We ran r2SCAN with HSE06 band edges on F on the O site in Rh2O3(II)-type In2O3 (4c site (0, 0.96, 0.25), most favorable growth conditions for this defect) (remark: Its formation energy is below zero at every Fermi level, so either the crystal takes up this defect in bulk, or a competing phase that would limit it isn't listed) and found that its formation energy for EF in the middle of the band gap is -1.64 eV.

When an O-site vacancy in orthorhombic Tm3B5O12 (space group Pmna) (Wyck. 4h, x/a = 0, y/b = 0.24, z/c = 0.93) is calculated with HSE06 (remark: further charges may be stable; 4f levels left out), the trap level Et − Ev (0/2+) is 4.29 eV, the trap depth Ec − Et (0/2+) is 2.88 eV, the acceptor ionization energy (1-/0) is 7.08 eV and the trap depth Ec − Et (1-/0) is 0.09 eV.

We ran r²SCAN on a dilute In impurity in tetragonal ZrScN2 (space group P4/mmm) (remark: it replaces Sc; with a chemical potential of -3.49 eV for the replaced atom) and found that its solution energy relative to the elemental solute is 2.01 eV.

When B(i) diffusion in α-quartz GeO2 (q = +1) is calculated with HSE06, the migration barrier for 3D diffusion is 2.89 eV.

We ran r²SCAN on the cubic Au3Ba4Si20(110) surface (space group Pm-3n) (terminated by Si over 2 Si) and found that its vacuum work function is 4.40 eV.

When a Se-site vacancy in hexagonal Mo3WSe8 (space group P-6m2) (2h (1/3, 2/3, z) site with z = 0.44, growth conditions minimizing the defect formation energy) is calculated with r2SCAN+rVV10 with HSE06 band edges, the formation energy for EF in the middle of the band gap is 2.16 eV.

We ran r2SCAN+U on the ilmenite-type SnMnO3(01-12) surface (terminated by O over O and Mn) and found that its μ_loc (topmost Mn atoms) is 4.05 Bohr magnetons.

We ran r2SCAN+rVV10 with HSE06 band edges on H at an interstitial site in rhombohedral GeTe and found that its trap level Et − Ev (1-/1+) is 0.39 eV and its trap depth Ec − Et (1-/1+) is 0.33 eV.

We ran HSE06 on Ag on the Si site in beta-Si3N4 and found that its trap level Et − Ev (0/1+) is 0.15 eV, its donor ionization energy (0/1+) is 5.62 eV, its acceptor ionization energy (1-/0) is 0.97 eV, its trap depth Ec − Et (1-/0) is 4.80 eV, its trap level Et − Ev (2-/1-) is 1.92 eV and its trap depth Ec − Et (2-/1-) is 3.85 eV.

When the (001) surface of YInO3 (space group Pnma) (ending in 2 O over O) is calculated with r²SCAN, the out-of-plane displacement of outer oxygen atoms (positive away from the slab centre) is -0.26 Å.

When an O-site vacancy in monoclinic Sr2Ge3O8 (space group C2/m) (crystallographic position 8j, x/a = 0.09, y/b = 0.22, z/c = 0.88) is calculated with HSE06 (remark: further charges may be stable), the trap level Et − Ev (0/2+) is 2.80 eV and the trap depth Ec − Et (0/2+) is 1.86 eV.

We ran r²SCAN on the trigonal Sn5Al4Li9(10-11) surface (space group P-3m1) (terminated by half a layer of Li over Sn) and found that its direction-averaged surface stress (tensile positive) is 1.4 N/m.

When Si on the As site in orthorhombic CaHAsO4·H2O (space group Pbcn) (Δμ at the growth limit of lowest defect ΔHf) is calculated with r2SCAN+rVV10 with HSE06 band edges (remark: further charges may be stable), the formation energy for EF in the middle of the band gap is 0.73 eV.

When the rhombohedral Os2Ba6ON6(01-12) surface (space group R-3) (terminated by half a layer of Ba over O) is calculated with r²SCAN, the vacuum work function is 2.47 eV.

When a random alloy of GaAs0.964N0.036 (space group F-43m) is calculated with r²SCAN, the mixing energy is 29.0 meV/atom, the enthalpic interaction parameter is 1.655 eV per shared site, the volumetric mass density is 5.32 g/cc and the (V − V_Vegard)/V_Vegard is -0.1 %.

We ran r2SCAN+rVV10 on a substitutionally disordered alloy of Ga0.933Ru0.067Sb (space group F-43m) and found that its mixing energy is 14.5 meV/atom, its enthalpic interaction parameter is 0.465 eV per shared site, its spin magnetisation per atom is 0.00 Bohr magnetons per atom, its volumetric mass density is 5.70 g/cc and its (V − V_Vegard)/V_Vegard is 0.1 %.

We ran r²SCAN on the (110) surface of MgCd3O4 (space group P-43m) (ending in MgCdO2 over O, from the bulk band edges) and found that its ionization potential (IP) is 5.90 eV.

When monoclinic CuSbSe2 (space group Pm) is calculated with r2SCAN+rVV10, the E_exfol is 24.5 meV Å⁻², the energy of exfoliation is 166 meV/atom, the vacuum potential jump across the isolated layer is 1.06 eV and the overall nucleus-to-nucleus thickness of the 2D sheet is 1.41 Å.

We ran r²SCAN on a substitutionally disordered alloy of Cu2Cd0.083Mg0.917SiSe4 (space group Pmn2_1) and found that its mean atomic volume is 22.0 A^3/atom.

We ran HSE06 on a P-site vacancy in tetragonal SrGe2P2 (space group P4_2mc) and found that its trap level Et − Ev (0/1+) is 0.60 eV, its donor ionization energy (0/1+) is 0.52 eV, its acceptor ionization energy (1-/0) is 0.66 eV and its trap depth Ec − Et (1-/0) is 0.47 eV.

We ran r2SCAN+rVV10 with HSE06 band edges on Cd vacancy in Ag2CdSiTeSe3 (space group Cm) (in the growth that favours it most) and found that its formation energy for EF in the middle of the band gap is 0.59 eV.

When a substitutionally disordered alloy of CuGa0.233Rh0.767O2 (space group R-3m) is calculated with HSE06, the calculated electronic band gap Eg with SOC included is 2.56 eV and the calculated band gap bowing parameter is 1.45 eV.

When the orthorhombic In6Ni3La(001) surface (space group Pmmn) (terminated by half a layer of La over 2 In) is calculated with r²SCAN, the vacuum work function is 3.40 eV.

When the Si-Cu pair (Si(As)–Cu(Ga)) in GaAs is calculated with r²SCAN (remark: Cu_Ga–Si_As can rearrange into a lower defect), the trap level Et − Ev (2-/1-) is 0.57 eV and the trap level Et − Ev (3-/2-) is 1.11 eV.